First-principles data

[DD-PBE0 on HSE06 geometries] β-silicon nitride, Pt_Si center, charge +1, spin 1/2, about Cs symmetry, nucleus: Pt with 4 N at 1.84 to 2.00 Å, part of the defect and with the most spin (remark: transition-metal guests' couplings missed their lab check; the orbital term is left out, and may be large): b(¹⁹⁵Pt) (A_∥ = a_iso + 2b) = 213 MHz
[r2SCAN-D4/SMD//B3LYP-D4] aqueous scission of the germanium–silicon bond in Ge(SiH₃)(OH)₂-SiH₃ (a molecular model for SiGe) by HF in the presence of H₃O⁺, associative mechanism, 3 additional explicit waters, preformed etchant complex at 1 mol/L (remark: this method missed its lab check): reactant-complex free energy at 25 °C, referenced to the free reactants = 5.5 kJ mol⁻¹, first transition-state free energy with respect to infinitely separated reactants (germanium–fluorine bond formation and hydrogen transfer, 25 °C) = 17.4 kJ mol⁻¹, ΔG for forming the first intermediate, an adduct, from the separate reactants at 25 °C = 4.5 kJ mol⁻¹, Gibbs energy of the 2nd intermediate with respect to the infinitely separated reactants at 25 °C (bond ruptured, new group attached to the centre) = 157.3 kJ mol⁻¹, ΔG of the product complex vs. separated reactants (25 °C) = -22.4 kJ mol⁻¹